Computed values

Compound  Symmetry  System  Theory  net atomic charge from Bader analysis for one O atom 1.3 Å from the center of the defect [e]  net atomic charge from Bader analysis for one Hf atom 2.2 Å from the center of the defect [e]  net atomic charge from Bader analysis for one Hf atom 2.4 Å from the center of the defect [e]  net atomic charge from Bader analysis for one O atom 2.7 Å from the center of the defect [e]  O Bader charge averaged over 2 atoms located 2.9 Å from the center of the defect [e]  O QTAIM charge (single atom, 3.0 Å from the defect centre, lower-valued of 2 site types there) [e]
monoclinic HfO2  P21/c  Ba on Hf's site next to interstitial F, charge -3, on the O site with 3 Hf at 2.04 to 2.14 Å  r²SCAN  -1.28  2.63  2.61  -1.28  -1.33  -1.35